Relaxed structures from a DFT study of these cases:
- a 2-atom Sb cluster on monolayer 1T-PtSe2
- a single Sb adatom on monolayer 1T-PtSe2
- a 3-atom Sb cluster on monolayer 1T-PtSe2
- a 4-atom Sb cluster on monolayer 1T-PtSe2
- a 5-atom Sb cluster on monolayer 1T-PtSe2
- a 6-atom Sb cluster on monolayer 1T-PtSe2

They can include metastable forms and reference structures, such as a clean host or a free molecule. Learned potentials proposed many of the starting structures, and made any amorphous part.

A slab (Pt16Sb2Se32), relaxed in PBEsol:
50
Lattice="14.8016 0 0 7.4008 12.8186 0 0 0 21.2933" pbc="T T F"
Se 11.101 2.148 2.023
Se 12.953 5.343 2.049
Se 7.414 8.536 2.032
Se 11.1 8.545 2.05
Se 14.788 8.536 2.03
Se 18.503 8.566 1.977
Se 16.694 11.721 1.957
Se 20.312 11.722 1.96
Se 3.702 2.134 2.116
Se 14.835 2.149 2.076
Se 7.367 2.152 2.075
Se 5.555 5.313 2.071
Se 9.25 5.344 2.05
Se 16.648 5.315 2.069
Se 9.273 11.765 2.069
Se 12.927 11.766 2.067
Pt 9.253 3.203 3.337
Pt 12.949 3.202 3.337
Pt 11.101 6.409 3.345
Pt 14.799 6.41 3.348
Pt 18.502 6.448 3.319
Pt 9.25 9.613 3.343
Pt 12.952 9.613 3.341
Pt 16.655 9.616 3.292
Pt 20.349 9.616 3.294
Pt 14.819 12.809 3.302
Pt 18.502 12.813 3.287
Pt 22.184 12.808 3.306
Pt 5.557 3.198 3.421
Pt 16.646 3.2 3.416
Pt 7.403 6.409 3.35
Pt 11.101 12.809 3.408
Se 9.263 1.048 4.604
Se 12.937 1.048 4.606
Se 3.7 4.331 4.641
Se 11.101 4.265 4.631
Se 5.547 7.505 4.62
Se 9.25 7.479 4.639
Se 12.954 7.48 4.638
Se 16.654 7.505 4.619
Se 7.377 10.684 4.606
Se 14.826 10.686 4.601
Se 18.502 10.685 4.581
Se 1.843 1.064 4.715
Se 5.56 1.058 4.715
Se 7.427 4.279 4.669
Se 14.777 4.28 4.666
Se 11.102 10.657 4.662
Sb 3.683 1.466 6.929
Sb 3.662 4.054 7.31

A slab (Pt16Sb2Se32), relaxed in rev-vdW-DF2:
50
Lattice="14.8747 0 0 7.4374 12.8819 0 0 0 21.3984" pbc="T T F"
Se 16.775 11.778 1.936
Se 20.413 11.778 1.939
Se 11.156 2.159 2.006
Se 9.297 5.373 2.037
Se 13.015 5.373 2.036
Se 7.452 8.578 2.019
Se 11.156 8.587 2.039
Se 14.859 8.579 2.017
Se 18.594 8.606 1.962
Se 3.72 2.143 2.104
Se 7.405 2.163 2.06
Se 14.908 2.16 2.061
Se 5.584 5.338 2.056
Se 16.728 5.342 2.054
Se 9.321 11.822 2.057
Se 12.99 11.824 2.056
Pt 18.593 6.479 3.334
Pt 16.738 9.665 3.306
Pt 20.45 9.664 3.309
Pt 14.892 12.874 3.319
Pt 18.593 12.875 3.298
Pt 22.294 12.872 3.322
Pt 5.588 3.211 3.435
Pt 9.3 3.219 3.352
Pt 13.013 3.219 3.353
Pt 16.725 3.216 3.431
Pt 7.44 6.44 3.367
Pt 11.156 6.441 3.366
Pt 14.871 6.442 3.366
Pt 9.296 9.66 3.363
Pt 13.016 9.662 3.362
Pt 11.155 12.872 3.429
Se 9.311 1.053 4.649
Se 18.593 10.739 4.624
Se 13 1.054 4.651
Se 7.465 4.298 4.716
Se 11.156 4.285 4.68
Se 14.848 4.3 4.714
Se 3.719 4.356 4.681
Se 5.574 7.541 4.668
Se 9.293 7.515 4.69
Se 13.018 7.516 4.69
Se 16.737 7.543 4.667
Se 7.412 10.738 4.654
Se 11.156 10.71 4.714
Se 14.9 10.739 4.651
Se 1.843 1.066 4.761
Se 5.595 1.06 4.762
Sb 3.693 1.508 7.06
Sb 3.652 4.119 7.386

A slab (Pt16Sb2Se32), relaxed in PBEsol:
50
Lattice="14.8016 0 0 7.4008 12.8186 0 0 0 21.2933" pbc="T T F"
Se 3.709 2.133 2.032
Se 7.401 2.137 2.047
Se 11.093 2.133 2.033
Se 14.8 2.149 2.001
Se 12.96 5.335 2.01
Se 16.638 5.334 2.008
Se 14.801 8.553 2.038
Se 12.953 11.748 2.046
Se 16.651 11.749 2.046
Se 20.348 11.733 2.049
Se 5.564 5.351 2.062
Se 9.237 5.35 2.062
Se 7.402 8.549 2.088
Se 11.087 8.552 2.063
Se 18.518 8.55 2.062
Se 9.257 11.732 2.051
Pt 3.702 0 3.338
Pt 7.401 -0.001 3.341
Pt 11.101 0 3.337
Pt 14.802 0.007 3.311
Pt 1.848 3.204 3.31
Pt 5.551 3.204 3.342
Pt 9.251 3.204 3.343
Pt 12.952 3.204 3.312
Pt 11.11 6.403 3.331
Pt 14.801 6.406 3.315
Pt 18.49 6.401 3.329
Pt 12.952 9.614 3.344
Pt 16.652 9.613 3.342
Pt 7.402 6.409 3.381
Pt 5.553 9.62 3.381
Pt 9.251 9.618 3.382
Se 1.843 1.075 4.614
Se 5.549 1.068 4.635
Se 9.253 1.068 4.634
Se 12.959 1.075 4.614
Se 3.686 4.266 4.622
Se 11.114 4.267 4.624
Se 14.801 4.269 4.605
Se 12.959 7.468 4.625
Se 16.642 7.467 4.623
Se 14.803 10.681 4.637
Se 18.491 10.691 4.649
Se 7.401 4.261 4.654
Se 5.532 7.471 4.671
Se 9.272 7.468 4.673
Se 7.402 10.726 4.66
Se 11.113 10.692 4.651
Sb 7.333 8.237 7.106
Sb 7.141 6.682 9.065

A slab (Pt16Sb2Se32), relaxed in rev-vdW-DF2:
50
Lattice="14.8747 0 0 7.4374 12.8819 0 0 0 21.3984" pbc="T T F"
Se 3.723 2.144 2.03
Se 7.437 2.146 2.033
Se 11.153 2.146 2.025
Se 14.878 2.156 2.011
Se 5.583 5.37 2.036
Se 9.291 5.368 2.031
Se 13.025 5.365 2.012
Se 16.727 5.363 2.015
Se 7.441 8.589 2.048
Se 11.148 8.595 2.04
Se 14.873 8.593 2.03
Se 18.598 8.591 2.034
Se 9.301 11.797 2.038
Se 13.015 11.807 2.036
Se 16.732 11.809 2.032
Se 20.449 11.806 2.026
Pt 14.874 0.005 3.341
Pt 1.86 3.221 3.348
Pt 13.017 3.221 3.343
Pt 11.161 6.436 3.344
Pt 14.875 6.441 3.348
Pt 18.59 6.439 3.349
Pt 3.718 -0.001 3.362
Pt 7.437 0 3.361
Pt 11.155 0.001 3.355
Pt 5.579 3.22 3.359
Pt 9.297 3.22 3.357
Pt 7.438 6.439 3.37
Pt 9.295 9.661 3.383
Pt 13.014 9.661 3.363
Pt 16.734 9.662 3.358
Pt 20.452 9.664 3.366
Se 1.853 1.076 4.677
Se 5.577 1.074 4.687
Se 9.298 1.074 4.684
Se 13.019 1.077 4.672
Se 3.715 4.294 4.68
Se 7.438 4.289 4.69
Se 11.161 4.294 4.674
Se 14.875 4.294 4.67
Se 5.571 7.514 4.692
Se 9.311 7.497 4.693
Se 13.016 7.508 4.679
Se 16.732 7.512 4.679
Se 11.159 10.737 4.697
Se 14.875 10.734 4.687
Se 18.591 10.738 4.687
Se 7.428 10.758 4.689
Sb 7.548 8.518 7.504
Sb 6.112 7.2 9.097

A slab (Pt16Sb3Se32, net moment 1 μB), relaxed in r2SCAN+rVV10:
51
Lattice="14.7368 0 0 7.3684 12.7624 0 0 0 21.2" pbc="T T F"
Se 11.099 2.093 1.94
Se 3.71 2.123 2.043
Se 14.742 2.119 1.981
Se 7.335 2.16 2.026
Se 5.543 5.285 2.039
Se 9.189 5.324 2.023
Se 12.882 5.324 1.993
Se 16.563 5.324 1.981
Se 7.377 8.496 2.006
Se 11.05 8.508 2.013
Se 14.726 8.514 1.999
Se 18.421 8.546 1.969
Se 9.227 11.698 2.012
Se 12.877 11.712 2.022
Se 16.621 11.662 1.953
Se 20.271 11.699 1.967
Pt 7.381 0.003 3.3
Pt 9.231 3.176 3.299
Pt 12.893 3.183 3.3
Pt 16.558 3.187 3.321
Pt 11.048 6.38 3.335
Pt 14.726 6.385 3.32
Pt 18.41 6.412 3.299
Pt 5.531 9.576 3.31
Pt 9.211 9.571 3.337
Pt 12.893 9.576 3.335
Pt 16.579 9.572 3.318
Pt 7.368 12.759 3.312
Pt 18.428 12.755 3.297
Pt 3.674 0.001 3.37
Pt 5.536 3.177 3.416
Pt 7.359 6.39 3.365
Se 9.231 1.048 4.62
Se 12.893 1.06 4.627
Se 11.06 4.234 4.63
Se 3.639 4.292 4.606
Se 14.721 4.254 4.639
Se 16.57 7.454 4.643
Se 7.361 10.64 4.646
Se 14.751 10.645 4.637
Se 18.426 10.639 4.633
Se 5.542 1.027 4.71
Se 1.815 1.073 4.672
Se 7.4 4.261 4.711
Se 9.211 7.449 4.67
Se 12.896 7.445 4.656
Se 5.496 7.46 4.661
Se 11.05 10.629 4.673
Sb 3.399 4.343 7.336
Sb 6.173 4.47 7.612
Sb 4.88 2.043 7.654

A slab (Pt16Sb3Se32, net moment 1 μB), relaxed in r2SCAN+rVV10:
51
Lattice="14.7368 0 0 7.3684 12.7624 0 0 0 21.2" pbc="T T F"
Se 16.572 11.766 1.935
Se 3.709 2.107 1.979
Se 7.373 2.125 1.96
Se 11.049 2.136 1.969
Se 14.744 2.118 1.997
Se 5.517 5.325 1.996
Se 9.206 5.327 1.993
Se 12.902 5.342 2.033
Se 16.555 5.33 2.043
Se 7.371 8.509 2.007
Se 11.061 8.494 2.024
Se 14.753 8.482 2.027
Se 18.417 8.492 2.014
Se 9.21 11.689 2.006
Se 12.884 11.725 1.973
Se 20.266 11.689 1.992
Pt 7.365 0.008 3.3
Pt 11.048 0.007 3.297
Pt 1.863 3.165 3.327
Pt 5.532 3.189 3.305
Pt 9.206 3.191 3.302
Pt 12.88 3.18 3.317
Pt 7.365 6.381 3.325
Pt 5.525 9.57 3.33
Pt 9.215 9.568 3.338
Pt 12.909 9.582 3.324
Pt 16.585 9.602 3.3
Pt 7.367 12.754 3.327
Pt 11.053 12.76 3.326
Pt 3.686 6.369 3.352
Pt 11.042 6.369 3.352
Pt 14.725 6.395 3.404
Se 5.534 1.066 4.639
Se 9.208 1.067 4.622
Se 12.885 1.056 4.641
Se 7.367 4.245 4.636
Se 14.72 4.217 4.632
Se 14.748 10.664 4.632
Se 18.415 10.656 4.629
Se 1.848 1.045 4.657
Se 3.692 4.231 4.667
Se 11.04 4.228 4.658
Se 5.529 7.442 4.66
Se 9.2 7.439 4.664
Se 16.609 7.446 4.71
Se 12.87 7.474 4.702
Se 7.369 10.634 4.657
Se 11.063 10.642 4.652
Sb 14.353 4.261 7.381
Sb 16.498 6.078 7.41
Sb 13.895 6.953 7.65

A slab (Pt16Sb3Se32, net moment 1 μB), relaxed in r2SCAN+rVV10:
51
Lattice="14.7368 0 0 7.3684 12.7624 0 0 0 21.2" pbc="T T F"
Se 7.366 2.127 1.996
Se 11.055 2.121 2.002
Se 14.733 2.122 2.002
Se 3.684 2.171 1.97
Se 5.524 5.348 1.968
Se 9.209 5.316 1.992
Se 12.892 5.311 2.001
Se 16.589 5.309 1.98
Se 7.372 8.515 1.992
Se 11.06 8.507 2.017
Se 14.723 8.506 1.998
Se 18.433 8.504 1.98
Se 9.219 11.69 2.015
Se 12.893 11.695 2.029
Se 16.566 11.706 2.01
Se 20.261 11.701 2.004
Pt 3.681 0.019 3.322
Pt 7.363 0.017 3.349
Pt 11.05 0 3.333
Pt 1.843 3.191 3.32
Pt 5.527 3.209 3.302
Pt 9.209 3.191 3.32
Pt 12.894 3.186 3.332
Pt 7.369 6.385 3.314
Pt 11.05 6.374 3.328
Pt 14.738 6.375 3.314
Pt 18.42 6.383 3.314
Pt 5.529 9.569 3.321
Pt 9.211 9.561 3.343
Pt 16.583 9.562 3.314
Pt 7.37 12.761 3.332
Pt 12.895 9.557 3.354
Se 3.688 4.261 4.636
Se 7.366 4.26 4.639
Se 14.742 4.253 4.649
Se 5.527 7.443 4.642
Se 16.58 7.438 4.643
Se 18.421 10.626 4.647
Se 1.845 1.072 4.653
Se 5.51 1.096 4.656
Se 9.213 1.075 4.665
Se 12.896 1.059 4.656
Se 11.046 4.25 4.652
Se 9.207 7.43 4.664
Se 12.895 7.416 4.67
Se 7.365 10.632 4.658
Se 11.05 10.62 4.679
Se 14.754 10.616 4.653
Sb 11.558 9.443 7.447
Sb 14.27 9.737 7.501
Sb 12.707 11.979 7.841

A slab (Pt16Sb3Se32, net moment 1 μB), relaxed in r2SCAN+rVV10:
51
Lattice="14.7368 0 0 7.3684 12.7624 0 0 0 21.2" pbc="T T F"
Se 16.582 11.763 1.934
Se 3.691 2.124 1.988
Se 7.367 2.134 1.96
Se 11.054 2.136 1.969
Se 14.741 2.125 2.006
Se 5.514 5.327 2
Se 9.197 5.324 1.984
Se 12.906 5.339 2.03
Se 7.369 8.509 2.005
Se 11.062 8.501 2.014
Se 14.751 8.476 2.035
Se 18.416 8.491 2.02
Se 9.21 11.691 1.997
Se 12.894 11.701 1.975
Se 20.268 11.691 1.993
Se 16.559 5.326 2.051
Pt 7.369 0.007 3.291
Pt 11.05 0.007 3.298
Pt 1.859 3.17 3.342
Pt 5.529 3.189 3.307
Pt 9.207 3.192 3.297
Pt 12.878 3.182 3.324
Pt 7.364 6.381 3.324
Pt 11.042 6.375 3.334
Pt 5.525 9.571 3.331
Pt 9.213 9.569 3.331
Pt 12.906 9.578 3.33
Pt 16.586 9.597 3.304
Pt 7.369 12.755 3.325
Pt 11.058 12.759 3.314
Pt 3.685 6.371 3.358
Pt 14.726 6.387 3.406
Se 5.534 1.061 4.632
Se 9.206 1.067 4.618
Se 12.887 1.054 4.645
Se 7.369 4.245 4.633
Se 14.719 4.218 4.646
Se 11.061 10.642 4.645
Se 14.754 10.663 4.634
Se 18.416 10.658 4.632
Se 1.851 1.043 4.655
Se 3.701 4.23 4.674
Se 11.034 4.237 4.65
Se 5.53 7.445 4.663
Se 9.203 7.44 4.654
Se 16.606 7.44 4.72
Se 12.863 7.471 4.695
Se 7.37 10.635 4.653
Sb 14.425 4.349 7.46
Sb 16.599 6.122 7.46
Sb 14.013 7.027 7.777

A slab (Pt16Sb3Se32, net moment 1 μB), relaxed in r2SCAN+rVV10:
51
Lattice="14.7368 0 0 7.3684 12.7624 0 0 0 21.2" pbc="T T F"
Se 11.088 2.108 1.948
Se 3.709 2.129 2.035
Se 7.355 2.137 2.02
Se 14.733 2.114 1.973
Se 5.531 5.296 2.043
Se 9.192 5.321 2.024
Se 12.885 5.326 1.994
Se 16.57 5.327 1.99
Se 7.375 8.499 2.007
Se 11.051 8.509 2.013
Se 14.725 8.514 1.992
Se 18.433 8.512 1.977
Se 9.217 11.692 2.001
Se 12.885 11.713 2.021
Se 16.607 11.689 1.951
Se 20.274 11.691 1.962
Pt 9.226 3.179 3.314
Pt 12.895 3.186 3.302
Pt 16.551 3.187 3.317
Pt 11.048 6.38 3.336
Pt 14.727 6.388 3.322
Pt 18.408 6.409 3.33
Pt 5.529 9.575 3.312
Pt 9.21 9.57 3.336
Pt 12.894 9.577 3.335
Pt 16.585 9.576 3.298
Pt 7.367 12.758 3.31
Pt 14.753 12.76 3.318
Pt 18.431 12.758 3.29
Pt 3.672 -0.001 3.354
Pt 5.544 3.176 3.402
Pt 7.361 6.39 3.362
Se 9.24 1.05 4.632
Se 12.891 1.06 4.625
Se 11.062 4.238 4.638
Se 3.638 4.274 4.614
Se 14.72 4.257 4.644
Se 16.565 7.464 4.646
Se 7.36 10.64 4.647
Se 14.757 10.636 4.636
Se 18.421 10.642 4.625
Se 5.534 1.028 4.699
Se 1.816 1.071 4.663
Se 7.397 4.264 4.705
Se 9.211 7.449 4.671
Se 12.894 7.445 4.656
Se 5.508 7.467 4.672
Se 11.048 10.632 4.668
Sb 3.447 4.334 7.359
Sb 6.215 4.476 7.621
Sb 4.971 2.042 7.69

A slab (Pt16Sb3Se32, net moment 1 μB), relaxed in r2SCAN+rVV10:
51
Lattice="14.7368 0 0 7.3684 12.7624 0 0 0 21.2" pbc="T T F"
Se 18.416 8.605 1.915
Se 20.261 11.703 1.933
Se 3.675 2.116 2.04
Se 7.371 2.116 1.997
Se 11.056 2.141 1.978
Se 14.754 2.146 1.996
Se 5.503 5.303 2.048
Se 9.208 5.331 2.008
Se 12.897 5.329 2.011
Se 16.596 5.306 2.049
Se 7.371 8.491 2
Se 11.056 8.502 2.006
Se 14.734 8.501 2.003
Se 9.217 11.697 1.989
Se 12.892 11.699 2.012
Se 16.581 11.714 1.96
Pt 11.062 0.003 3.28
Pt 9.233 3.182 3.315
Pt 12.899 3.193 3.318
Pt 11.053 6.385 3.342
Pt 14.741 6.385 3.344
Pt 18.416 6.438 3.323
Pt 9.208 9.573 3.318
Pt 12.897 9.568 3.331
Pt 16.581 9.589 3.295
Pt 20.261 9.591 3.283
Pt 11.05 12.746 3.347
Pt 14.741 12.756 3.324
Pt 22.098 12.759 3.288
Pt 5.512 3.141 3.37
Pt 1.83 3.171 3.373
Pt 7.361 6.406 3.355
Se 9.227 1.056 4.638
Se 12.897 1.054 4.623
Se 7.375 4.217 4.612
Se 5.511 7.492 4.646
Se 16.585 7.483 4.645
Se 7.358 10.644 4.627
Se 14.745 10.632 4.649
Se 18.428 10.651 4.607
Se 1.822 1.022 4.672
Se 5.528 1.029 4.693
Se 3.679 4.164 4.748
Se 11.063 4.249 4.654
Se 14.723 4.254 4.673
Se 12.895 7.448 4.665
Se 9.21 7.46 4.667
Se 11.047 10.619 4.657
Sb 3.324 2.881 7.057
Sb 7.893 3.71 7.112
Sb 5.605 3.191 8.429

A slab (Pt16Sb3Se32), relaxed in PBEsol:
51
Lattice="14.8016 0 0 7.4008 12.8186 0 0 0 21.2933" pbc="T T F"
Se 3.717 2.127 2.031
Se 7.401 2.135 1.999
Se 11.092 2.142 2.01
Se 14.812 2.131 2.045
Se 5.545 5.345 2.036
Se 9.243 5.349 2.034
Se 7.405 8.548 2.048
Se 9.254 11.74 2.047
Se 20.357 11.742 2.035
Se 12.948 11.759 2.025
Se 16.649 11.81 1.985
Se 16.625 5.347 2.083
Se 12.956 5.366 2.075
Se 11.116 8.534 2.077
Se 14.816 8.527 2.078
Se 18.494 8.533 2.057
Pt 3.705 -0.001 3.335
Pt 7.4 0.008 3.312
Pt 11.098 0.006 3.312
Pt 5.555 3.204 3.322
Pt 9.244 3.205 3.312
Pt 12.937 3.195 3.328
Pt 7.398 6.409 3.337
Pt 5.55 9.613 3.341
Pt 16.658 9.649 3.323
Pt 7.402 12.809 3.338
Pt 1.865 3.182 3.355
Pt 3.704 6.394 3.357
Pt 11.088 6.396 3.366
Pt 14.79 6.418 3.415
Pt 9.255 9.611 3.353
Pt 12.964 9.623 3.358
Se 1.858 1.047 4.64
Se 5.561 1.069 4.621
Se 9.248 1.074 4.604
Se 12.945 1.062 4.62
Se 11.087 4.244 4.636
Se 14.781 4.24 4.625
Se 7.399 4.264 4.617
Se 5.552 7.474 4.637
Se 9.238 7.472 4.648
Se 7.399 10.68 4.639
Se 11.107 10.692 4.64
Se 14.815 10.719 4.629
Se 18.5 10.704 4.615
Se 3.706 4.261 4.659
Se 12.931 7.497 4.692
Se 16.686 7.471 4.682
Sb 16.59 6.199 7.341
Sb 14.44 4.401 7.397
Sb 13.999 7.101 7.585

A slab (Pt16Sb3Se32), relaxed in rev-vdW-DF2:
51
Lattice="14.8747 0 0 7.4374 12.8819 0 0 0 21.3984" pbc="T T F"
Se 3.738 2.137 2.016
Se 7.44 2.143 1.988
Se 14.881 2.139 2.027
Se 11.145 2.152 2
Se 5.579 5.37 2.02
Se 9.29 5.373 2.021
Se 13.014 5.389 2.048
Se 7.439 8.591 2.037
Se 18.584 8.58 2.046
Se 9.298 11.801 2.035
Se 13.015 11.818 2.014
Se 20.456 11.802 2.026
Se 16.73 11.867 1.976
Se 16.713 5.37 2.06
Se 11.165 8.58 2.053
Se 14.893 8.576 2.056
Pt 7.437 0.007 3.337
Pt 11.151 0.005 3.335
Pt 5.586 3.219 3.341
Pt 9.288 3.221 3.335
Pt 12.999 3.212 3.341
Pt 16.74 9.694 3.348
Pt 1.875 3.197 3.365
Pt 3.724 6.426 3.365
Pt 7.436 6.441 3.356
Pt 11.145 6.433 3.376
Pt 14.863 6.45 3.412
Pt 9.299 9.66 3.369
Pt 13.026 9.668 3.368
Pt 20.451 9.661 3.362
Pt 7.438 12.874 3.359
Pt 11.161 12.881 3.354
Se 1.866 1.056 4.69
Se 5.587 1.073 4.673
Se 9.294 1.08 4.661
Se 13.007 1.07 4.673
Se 3.726 4.28 4.701
Se 7.436 4.288 4.672
Se 11.144 4.272 4.682
Se 14.854 4.265 4.663
Se 5.577 7.509 4.687
Se 9.288 7.511 4.695
Se 12.995 7.533 4.723
Se 16.768 7.499 4.721
Se 7.436 10.734 4.69
Se 11.163 10.743 4.687
Se 14.884 10.764 4.681
Se 18.591 10.755 4.672
Sb 14.554 4.401 7.499
Sb 16.724 6.219 7.477
Sb 14.113 7.113 7.77

A slab (Pt16Sb3Se32, net moment 0.5 μB), relaxed in PBEsol:
51
Lattice="14.8016 0 0 7.4008 12.8186 0 0 0 21.2933" pbc="T T F"
Se 3.68 2.116 2.035
Se 7.412 2.108 2.015
Se 11.106 2.14 2.017
Se 14.811 2.147 2.028
Se 18.497 8.595 2.022
Se 9.25 11.746 2.026
Se 16.668 11.748 2.017
Se 20.346 11.728 1.984
Se 16.669 5.349 2.085
Se 5.539 5.361 2.088
Se 9.245 5.362 2.056
Se 12.954 5.355 2.053
Se 7.402 8.544 2.055
Se 11.105 8.544 2.056
Se 14.801 8.543 2.061
Se 12.951 11.75 2.057
Pt 11.112 0 3.301
Pt 5.54 3.161 3.327
Pt 9.27 3.192 3.315
Pt 12.953 3.203 3.325
Pt 9.25 9.617 3.341
Pt 16.651 9.624 3.341
Pt 20.351 9.624 3.327
Pt 11.098 12.811 3.344
Pt 14.803 12.814 3.334
Pt 22.195 12.816 3.297
Pt 16.639 3.186 3.355
Pt 7.401 6.443 3.386
Pt 11.101 6.415 3.357
Pt 14.803 6.413 3.364
Pt 18.5 6.463 3.374
Pt 12.953 9.613 3.354
Se 1.847 1.047 4.642
Se 9.253 1.07 4.625
Se 12.956 1.059 4.604
Se 7.403 4.204 4.587
Se 11.105 4.263 4.632
Se 14.792 4.264 4.646
Se 7.394 10.698 4.619
Se 11.096 10.679 4.641
Se 14.807 10.686 4.643
Se 18.508 10.699 4.619
Se 5.536 1.073 4.666
Se 3.705 4.185 4.666
Se 5.547 7.522 4.665
Se 9.262 7.497 4.663
Se 12.95 7.479 4.654
Se 16.645 7.506 4.66
Sb 3.385 2.748 6.901
Sb 7.951 3.21 6.956
Sb 5.658 2.913 8.333

A slab (Pt16Sb3Se32, net moment 0.5 μB), relaxed in rev-vdW-DF2:
51
Lattice="14.8747 0 0 7.4374 12.8819 0 0 0 21.3984" pbc="T T F"
Se 3.703 2.129 2.038
Se 7.454 2.124 2.007
Se 11.162 2.151 2
Se 14.884 2.159 2.009
Se 9.293 5.388 2.038
Se 13.02 5.383 2.039
Se 7.438 8.584 2.035
Se 11.16 8.586 2.041
Se 14.874 8.583 2.045
Se 18.588 8.652 1.992
Se 9.3 11.806 2.013
Se 13.014 11.808 2.041
Se 16.744 11.81 1.996
Se 20.443 11.795 1.967
Se 5.555 5.374 2.078
Se 16.754 5.374 2.076
Pt 11.164 0 3.316
Pt 9.323 3.209 3.334
Pt 13.018 3.221 3.34
Pt 20.45 9.675 3.337
Pt 22.305 12.88 3.314
Pt 5.568 3.167 3.364
Pt 16.717 3.198 3.376
Pt 11.157 6.447 3.373
Pt 14.878 6.445 3.383
Pt 7.433 6.473 3.393
Pt 18.59 6.5 3.386
Pt 9.295 9.665 3.355
Pt 13.017 9.661 3.37
Pt 16.735 9.673 3.352
Pt 11.152 12.871 3.368
Pt 14.88 12.877 3.353
Se 7.445 4.242 4.631
Se 1.846 1.046 4.693
Se 5.573 1.054 4.715
Se 9.31 1.072 4.67
Se 13.019 1.066 4.651
Se 3.714 4.202 4.732
Se 11.166 4.286 4.681
Se 14.863 4.284 4.694
Se 9.302 7.533 4.705
Se 13.014 7.518 4.703
Se 16.731 7.548 4.705
Se 5.572 7.561 4.705
Se 7.428 10.748 4.664
Se 11.149 10.728 4.691
Se 14.882 10.737 4.689
Se 18.599 10.754 4.661
Sb 3.359 2.906 7.071
Sb 7.984 3.588 7.135
Sb 5.66 3.18 8.481

A slab (Pt16Sb4Se32), relaxed in r2SCAN+rVV10:
52
Lattice="14.7368 0 0 7.3684 12.7624 0 0 0 21.2" pbc="T T F"
Se 3.684 2.127 1.979
Se 7.361 2.123 2.018
Se 11.076 2.098 1.973
Se 14.752 2.111 1.954
Se 5.519 5.313 2.018
Se 9.213 5.319 2.007
Se 12.893 5.332 2.002
Se 16.589 5.333 2.013
Se 7.355 8.544 1.972
Se 11.065 8.5 2.001
Se 14.741 8.511 2.019
Se 18.418 8.497 2.027
Se 9.203 11.72 1.954
Se 12.914 11.7 2.012
Se 16.568 11.702 2.027
Se 20.262 11.699 1.974
Pt -0.002 -0.001 3.299
Pt 3.679 -0.001 3.303
Pt 1.839 3.187 3.304
Pt 5.503 3.177 3.339
Pt 9.22 3.187 3.314
Pt 12.904 3.184 3.294
Pt 7.371 6.391 3.313
Pt 11.055 6.383 3.348
Pt 14.739 6.382 3.339
Pt 9.21 9.584 3.293
Pt 12.897 9.573 3.338
Pt 20.266 9.584 3.319
Pt 18.433 12.759 3.319
Pt 7.366 0.004 3.364
Pt 3.687 6.377 3.364
Pt 16.58 9.572 3.351
Se 1.837 1.06 4.623
Se 12.908 1.065 4.63
Se 11.065 4.232 4.642
Se 14.735 4.239 4.637
Se 9.197 7.467 4.641
Se 7.376 10.646 4.63
Se 11.039 10.641 4.636
Se 5.499 1.054 4.668
Se 9.225 1.087 4.671
Se 3.663 4.235 4.669
Se 7.323 4.227 4.673
Se 5.554 7.446 4.67
Se 12.901 7.448 4.671
Se 16.577 7.444 4.678
Se 14.735 10.634 4.677
Se 18.43 10.64 4.664
Sb 7.617 2.715 7.191
Sb 6.165 5.246 7.2
Sb 9.926 4.112 7.768
Sb 8.54 6.529 7.772

A slab (Pt16Sb4Se32), relaxed in r2SCAN+rVV10:
52
Lattice="14.7368 0 0 7.3684 12.7624 0 0 0 21.2" pbc="T T F"
Se 3.681 2.13 2.01
Se 7.366 2.114 2.015
Se 11.051 2.122 2.013
Se 14.723 2.12 2.018
Se 5.524 5.308 2.007
Se 16.577 5.306 2.005
Se 9.208 5.362 1.967
Se 12.891 5.367 1.961
Se 7.372 8.499 1.986
Se 11.05 8.527 1.962
Se 14.741 8.512 1.986
Se 18.418 8.502 2.007
Se 9.225 11.703 1.986
Se 12.907 11.714 2
Se 16.586 11.694 2.019
Se 20.264 11.687 2.002
Pt 3.69 0 3.329
Pt 5.524 3.187 3.341
Pt 9.204 3.214 3.306
Pt 12.885 3.22 3.32
Pt 16.573 3.186 3.341
Pt 3.681 6.373 3.332
Pt 7.368 6.38 3.326
Pt 11.051 6.406 3.298
Pt 14.734 6.387 3.316
Pt 5.532 9.562 3.326
Pt 9.209 9.576 3.309
Pt 12.895 9.575 3.303
Pt 16.578 9.564 3.337
Pt 7.379 12.74 3.33
Pt 18.425 12.744 3.342
Pt 14.739 12.751 3.352
Se 11.034 4.284 4.636
Se 9.215 7.455 4.637
Se 12.89 7.455 4.632
Se 11.054 10.628 4.639
Se 12.908 1.041 4.662
Se 1.843 1.05 4.658
Se 5.527 1.058 4.67
Se 9.221 1.06 4.667
Se 3.681 4.251 4.663
Se 7.374 4.26 4.652
Se 14.725 4.268 4.651
Se 5.528 7.438 4.654
Se 16.574 7.437 4.658
Se 7.372 10.619 4.66
Se 14.724 10.611 4.665
Se 18.435 10.611 4.671
Sb 12.229 0.069 7.34
Sb 16.841 12.369 7.26
Sb 11.583 2.795 7.741
Sb 9.243 1.905 8.829
